Simulation summary

compound & symmetry & system & functional & remark & ΔEf [eV per atom] \\
\hline
Sc2InO & R-3m & - & MACE-MPA-0 (machine-learned potential) & - & -1.71 \\
ordered InAs0.375Sb0.625 & #21 & - & HSE06 & doubtful: it includes the strain energy of another functional's geometry & 0.01 \\
NbMoTi4Si2C8 & Pm & - & mBEEF & doubtful: it includes the strain energy of another functional's geometry & -0.07 \\
Rh2Pt3Cu2 & R3m & - & PBEsol & - & 0.00 \\
Ba2SrCaP2O & #67 & - & r²SCAN & - & -1.85 \\
Rb3TaSeTe3 & #36 & ordered Cm structure with 40% unlike-atom pairs & PBEsol & - & -0.81 \\
SnS3 & P4/nmm & - & r²SCAN & - & 0.09 \\
Sc4AuAg2In & R-3m & - & r²SCAN & - & -0.53 \\